Calculated properties

Ta diffusion along the coincidence interface of Cu(111) with β-Si3N4(0001), matched at 9:1 surface cells, rotated by 0°, Si3N4 strained by -0.3% and -0.3%
functional: r²SCAN
remark: this method missed its lab check; an idealized interface
E_seg relative to the most stable bulk Cu site (negative = bound): -0.67 eV

baddeleyite-type HfO2, N_O–Ta_Hf center, charge +1, spin 1/2, on the O site with 3 Hf at a mean 2.08 Å, about C1 symmetry, nucleus: Hf with 6 O at 2.03 to 2.24 Å and 1 N at 2.22 Å, 2.22 Å from the atom with the most spin
functional: DD-PBE0 on HSE06 geometries
remark: this charge is never the stable one
net spin within the atom's Voronoi cell: -0.006 electrons

substitutional Pd on the Ti site in amorphous Ti47N33O20, mean of the per-site values
functional: r²SCAN
remark: a learned potential made the glass
net atomic charge of Pd from Bader analysis: -0.12 e
volume of the Bader basin of Pd: 16.5 Å³
magnetic moment of Pd: 0 μB
dNN of Pd: 2.08 Å

a-InGaZnO4 surface at a coverage of 6.9 OH/nm², band of the twist of SiH2 bonded to N and O (one mode per cell) at the reacting site before the step O-H* + O-SiH2(NEt2)* → (O)2SiH2* + HNEt2 (earlier: SiH2(NEt2)2 binds at O-H and loses NEt2 as HNEt2), computational cell 1.2 nm² in area
functional: r²SCAN+rVV10
remark: such values missed their lab check in r2SCAN+rVV10; one small patch, and a learned potential made the glass
harmonic vibrational wavenumber ν̃: 840 cm^-1